Simulation summary

optPBE-vdW run on Co4Ni3Cu intermetallic (P2/m, No. 10), +2% uniaxial strain along [010] finished: magnetization M = 1.02 μ_B/atom
r²SCAN run on copper cobalt iodide (Cu2CoI4) (Fmm2, No. 42), +2.25% biaxial strain in the (001) plane finished: magnetization M = 0.00 μ_B/atom
GGA-PBEsol run on Ti3V3C4 (P3m1) finished: magnetization M = 0.08 μ_B/atom
HSE run on GdYO4 (C2/m), C2/m order with 64% unlike pairs finished: magnetization M = 1.17 μ_B/atom
GGA-PBEsol run on MnFePd3Ni3 intermetallic (C2/m, No. 12) finished: magnetization M = 1.21 μ_B/atom
HSEsol run on MnNi5Ga4 intermetallic (P4/mmm, No. 123) finished: magnetization M = 0.51 μ_B/atom
PBEsol+SOC run on MnNiPt6 intermetallic (I4/mmm, No. 139) finished: magnetization M = 0.62 μ_B/atom
PBEsol+U run on lanthanum gadolinium selenide (La6GdSe8) (Fm-3m, No. 225) finished: magnetization M = 0.49 μ_B/atom
BEEF-vdW run on Cu6Fe2GeS8 (P-4m2, No. 115) (remark: not the ground state) finished: magnetization M = 0.36 μ_B/atom
HSEsol run on Mg2Fe10As3P (C2, No. 5) finished: magnetization M = 1.61 μ_B/atom
HSE run on calcium iron ruthenium oxide (Ca3FeRuO8) (R3m, No. 160), on the lattice of Ba3FeRuO8 finished: magnetization M = 0.46 μ_B/atom
r2SCAN+rVV10 run on MnNb2O6 (manganese(II) niobate) (P42/mnm, No. 136), on the lattice of CuNb2O6 finished: magnetization M = 0.56 μ_B/atom
mBEEF run on barium praseodymium ruthenium oxide (Ba2PrRuO6) (I4/mmm, No. 139) finished: magnetization M = 0.35 μ_B/atom
r²SCAN run on Mn4Ni5 intermetallic (I4/mmm, No. 139), +3% biaxial strain in the (001) plane (remark: not the ground state) finished: magnetization M = 2.02 μ_B/atom
r2SCAN+SOC run on HfTiZr4In4 intermetallic (P4/m, No. 83) finished: magnetization M = 0.39 μ_B/atom
rMS-RPBEl run on MnRh2In intermetallic (P4/mmm, No. 123), -1% biaxial strain in the (001) plane finished: magnetization M = 1.13 μ_B/atom
r²SCAN run on Sr2CuMnO3Se (P4/nmm, No. 129) finished: magnetization M = 0.51 μ_B/atom
r²SCAN run on MnPt4Ni5 intermetallic (P4/m, No. 83) finished: magnetization M = 0.92 μ_B/atom
r²SCAN run on FeSb2O6 (P-31m, No. 162), P-31m order with 67% unlike pairs finished: magnetization M = 0.45 μ_B/atom
HSEsol run on CoNi2In3 intermetallic (P-3m1, No. 164) finished: magnetization M = 0.33 μ_B/atom
HSE run on VMnAl2 (P4/mmm), +3% biaxial strain in the (001) plane, other dimensions held finished: magnetization M = 0.98 μ_B/atom
LDA run on Co4CuIn intermetallic (F-43m, No. 216), spins tetrahedral finished: magnetization M = 0.00 μ_B/atom
GGA-PBEsol run on Mn3CoFe6Ni6 intermetallic (I4mm, No. 107), +3% uniaxial strain along [001], other dimensions held finished: magnetization M = 1.73 μ_B/atom
GGA-PBEsol run on NiO (R-3m) finished: magnetization M = 0.00 μ_B/atom
GGA-PBEsol run on Cr3Au5 intermetallic (Cmmm, No. 65), at 6 GPa (remark: not the ground state) finished: magnetization M = 1.46 μ_B/atom
LDA run on TaMnRh2 (P4/mmm) finished: magnetization M = 0.95 μ_B/atom
r²SCAN run on Au6Mn5 intermetallic (Immm, No. 71), at 4 GPa finished: magnetization M = 0.39 μ_B/atom
optPBE-vdW run on Mn3Hg3S4Te2 (P3m1, No. 156) finished: magnetization M = 1.25 μ_B/atom
AM05+SOC run on chromium aluminum nitride (Cr2AlN) (P63/mmc, No. 194) finished: magnetization M = 0.63 μ_B/atom
GGA-PBEsol run on silver holmium oxide (AgHoO2) (R-3m, No. 166), on the lattice of NaHoO2 finished: magnetization M = 1.00 μ_B/atom
SCAN+rVV10 run on Rb4NiO4 (C2/m) finished: magnetization M = 0.22 μ_B/atom
r²SCAN run on Ti3Co13 (P-6m2), at 8 GPa (remark: doubtful) finished: magnetization M = 1.02 μ_B/atom